Computed values

C₁₂H₄F₆ in No. 15 was studied in r2SCAN+rVV10, where its F rms displacement from equilibrium along a, ⟨u_a²⟩^(1/2), at 298 K equals 0.171 Å, its rms displacement of F along the b axis at 298 K equals 0.184 Å and its F c-axis RMS displacement at 298 K equals 0.165 Å.

Within DFT-r2SCAN, CrInZnSe₄ in No. 74 is found to have a Cr rms displacement from equilibrium along a, ⟨u_a²⟩^(1/2), at 298 K of 0.084 Å, an rms displacement of Cr along the b axis at 298 K of 0.087 Å, a Cr c-axis RMS displacement at 298 K of 0.084 Å, a Se rms displacement from equilibrium along a, ⟨u_a²⟩^(1/2), at 298 K of 0.088 Å, an rms displacement of Se along the b axis at 298 K of 0.092 Å and a Se c-axis RMS displacement at 298 K of 0.089 Å.

RePCl₉ in No. 2 was studied in r2SCAN+rVV10, where its Re rms displacement from equilibrium along a, ⟨u_a²⟩^(1/2), at 298 K equals 0.125 Å, its rms displacement of Re along the b axis at 298 K equals 0.128 Å, its Re c-axis RMS displacement at 298 K equals 0.133 Å, its P rms displacement from equilibrium along a, ⟨u_a²⟩^(1/2), at 298 K equals 0.141 Å, its rms displacement of P along the b axis at 298 K equals 0.143 Å and its P c-axis RMS displacement at 298 K equals 0.145 Å.

Gd₃SbO₃ in No. 12 was studied in DFT-r2SCAN, where its O rms displacement from equilibrium along a, ⟨u_a²⟩^(1/2), at 298 K equals 0.089 Å, its rms displacement of O along the b axis at 298 K equals 0.079 Å and its O c-axis RMS displacement at 298 K equals 0.098 Å.

Within r2SCAN+U, orthorhombic FeLuO₃ is found to have a Lu rms displacement from equilibrium along a, ⟨u_a²⟩^(1/2), at 298 K of 0.060 Å, an rms displacement of Lu along the b axis at 298 K of 0.076 Å, a Lu c-axis RMS displacement at 298 K of 0.068 Å, a Fe rms displacement from equilibrium along a, ⟨u_a²⟩^(1/2), at 298 K of 0.063 Å, an rms displacement of Fe along the b axis at 298 K of 0.063 Å and a Fe c-axis RMS displacement at 298 K of 0.063 Å.

Within r2SCAN+rVV10, ZnTbRbTe₃ in No. 63 is found to have a Rb rms displacement from equilibrium along a, ⟨u_a²⟩^(1/2), at 298 K of 0.139 Å, an rms displacement of Rb along the b axis at 298 K of 0.146 Å, a Rb c-axis RMS displacement at 298 K of 0.203 Å, a Tb rms displacement from equilibrium along a, ⟨u_a²⟩^(1/2), at 298 K of 0.101 Å, an rms displacement of Tb along the b axis at 298 K of 0.137 Å and a Tb c-axis RMS displacement at 298 K of 0.109 Å.

AlSrB₃O₇ in No. 67 was studied in DFT-r2SCAN, where its Sr rms displacement from equilibrium along a, ⟨u_a²⟩^(1/2), at 298 K equals 0.068 Å, its rms displacement of Sr along the b axis at 298 K equals 0.066 Å, its Sr c-axis RMS displacement at 298 K equals 0.075 Å, its Al rms displacement from equilibrium along a, ⟨u_a²⟩^(1/2), at 298 K equals 0.066 Å, its rms displacement of Al along the b axis at 298 K equals 0.052 Å and its Al c-axis RMS displacement at 298 K equals 0.053 Å.

Mo₂Cs₃O₆F₃ in No. 194 was studied in DFT-r2SCAN, where its Cs c-axis RMS displacement at 298 K equals 0.162 Å, its rms vibrational amplitude of cesium in a direction perpendicular to c at 298 K equals 0.139 Å, its Mo c-axis RMS displacement at 298 K equals 0.110 Å, its rms vibrational amplitude of molybdenum in a direction perpendicular to c at 298 K equals 0.119 Å, its O c-axis RMS displacement at 298 K equals 0.144 Å and its rms vibrational amplitude of oxygen in a direction perpendicular to c at 298 K equals 0.151 Å.

Within r2SCAN+rVV10, InLaCa₂Te₄ in No. 10 is found to have a Ca rms displacement from equilibrium along a, ⟨u_a²⟩^(1/2), at 298 K of 0.121 Å, an rms displacement of Ca along the b axis at 298 K of 0.113 Å, a Ca c-axis RMS displacement at 298 K of 0.123 Å, a La rms displacement from equilibrium along a, ⟨u_a²⟩^(1/2), at 298 K of 0.107 Å, an rms displacement of La along the b axis at 298 K of 0.095 Å and a La c-axis RMS displacement at 298 K of 0.113 Å.

Within DFT-r2SCAN, alunite (KAl₃S₂O₁₄H₆) is found to have a S c-axis RMS displacement at 298 K of 0.066 Å, an rms vibrational amplitude of sulfur in a direction perpendicular to c at 298 K of 0.071 Å, an O c-axis RMS displacement at 298 K of 0.089 Å and an rms vibrational amplitude of oxygen in a direction perpendicular to c at 298 K of 0.086 Å.

ilmenite-type MgNaCl₃ was studied in DFT-r2SCAN, where its Na c-axis RMS displacement at 298 K equals 0.150 Å, its rms vibrational amplitude of sodium in a direction perpendicular to c at 298 K equals 0.149 Å, its Mg c-axis RMS displacement at 298 K equals 0.127 Å, its rms vibrational amplitude of magnesium in a direction perpendicular to c at 298 K equals 0.118 Å, its Cl c-axis RMS displacement at 298 K equals 0.137 Å and its rms vibrational amplitude of chlorine in a direction perpendicular to c at 298 K equals 0.131 Å.

kotoite-type cadmium orthoborate was studied in DFT-r2SCAN, where its Cd rms displacement from equilibrium along a, ⟨u_a²⟩^(1/2), at 298 K equals 0.087 Å, its rms displacement of Cd along the b axis at 298 K equals 0.083 Å, its Cd c-axis RMS displacement at 298 K equals 0.102 Å, its B rms displacement from equilibrium along a, ⟨u_a²⟩^(1/2), at 298 K equals 0.073 Å, its rms displacement of B along the b axis at 298 K equals 0.081 Å and its B c-axis RMS displacement at 298 K equals 0.083 Å.